Simulation summary

the gas-phase reaction between GeH4 and SiHCl yielding the insertion product GeH3SiH2Cl was studied in ωB97X-D3(BJ), where its ΔS_r(T = 298 K, P = 1 bar) equals -136.3 J/(mol K) and its zero-point vibrational energy contribution to the heat of reaction equals 12.6 kJ mol⁻¹. the homogeneous gas reaction Zn(C2H5)2 + NH2 → Zn(CH3CH)(C2H5) + NH3 (abstraction route) was studied in ωB97X-D3(BJ), where its ΔS_r(T = 298 K, P = 1 bar) equals 14.7 J/(mol K) and its zero-point vibrational energy contribution to the heat of reaction equals 5.1 kJ mol⁻¹. Within ωB97X-D3(BJ), the vapor-phase conversion of WH3(O)F and SiH4 into WH4(O) and SiH3F by exchange of ligands is found to have a ΔS_r(T = 298 K, P = 1 bar) of 17.7 J/(mol K) and a zero-point vibrational energy contribution to the heat of reaction of -1.6 kJ mol⁻¹. the gas-phase ligand exchange Mo((CH3)3CN)2(N(CH3)2)2 + AlH(CH3)2 → MoH((CH3)3CN)2(N(CH3)2) + Al(N(CH3)2)(CH3)2 was studied in ωB97X-D3(BJ), where its ΔS_r(T = 298 K, P = 1 bar) equals -9.0 J/(mol K) and its zero-point vibrational energy contribution to the heat of reaction equals 6.8 kJ mol⁻¹. Within ωB97X-D3(BJ), the gas-phase ligand exchange Ni(tmeda)Cl2 + AlI3 → Ni(tmeda)ClI + AlClI2 (tmeda: tetramethylethylenediamine) is found to have a ΔS_r(T = 298 K, P = 1 bar) of 11.8 J/(mol K) and a zero-point vibrational energy contribution to the heat of reaction of 0.7 kJ mol⁻¹. Within ωB97X-D3(BJ), the gas-phase ligand exchange Co(EtCp)2 + AlH3 → CoH(EtCp) + AlH2(EtCp) is found to have a ΔS_r(T = 298 K, P = 1 bar) of 72.7 J/(mol K) and a zero-point vibrational energy contribution to the heat of reaction of 1.3 kJ mol⁻¹. the ligand swap between SiH2(CH3)(N(CH3)2) and BH3 in the gas phase, forming SiH3N(CH3)2 + BH2CH3 was studied in ωB97X-D3(BJ), where its ΔS_r(T = 298 K, P = 1 bar) equals 25.9 J/(mol K) and its zero-point vibrational energy contribution to the heat of reaction equals 1.8 kJ mol⁻¹. the gas-phase abstraction Nb((CH3)3CN)(N(CH3)2)3 + OH → Nb(CH3C(CH2)(CH3)N)(N(CH3)2)3 + H2O was studied in ωB97X-D3(BJ), where its ΔS_r(T = 298 K, P = 1 bar) equals 32.2 J/(mol K) and its zero-point vibrational energy contribution to the heat of reaction equals -5.9 kJ mol⁻¹. Within ωB97X-D3(BJ), the gas-phase conversion of VOCl3 to VO(HCOO)Cl2 via protonolysis by HCOOH with release of HCl is found to have a ΔS_r(T = 298 K, P = 1 bar) of -24.4 J/(mol K) and a zero-point vibrational energy contribution to the heat of reaction of -11.0 kJ mol⁻¹. Within PBE0-D3(BJ), the gas-phase reaction TiMe4 + H2S → TiMe3(SH) + CH4 (remark: not checked against measurements) is found to have a reaction entropy change at 298 K, 1 bar of 13 J/(mol K). the gas-phase oxidative addition Ru(tmm)(CO)2 + H2S → RuH(tmm)(SH)(CO)2 (tmm: trimethylenemethane) was studied in ωB97X-D3(BJ) (remark: a species has a lower, rearranged form; a species is a high-lying triplet, not what would really form), where its ΔS_r(T = 298 K, P = 1 bar) equals -126.4 J/(mol K) and its zero-point vibrational energy contribution to the heat of reaction equals -2.5 kJ mol⁻¹. Within ωB97X-D3(BJ), the gas-phase conversion of WBr3Cl2 to WBr2Cl3 via protonolysis by HCl with release of HBr is found to have a ΔS_r(T = 298 K, P = 1 bar) of -3.6 J/(mol K) and a zero-point vibrational energy contribution to the heat of reaction of -0.6 kJ mol⁻¹.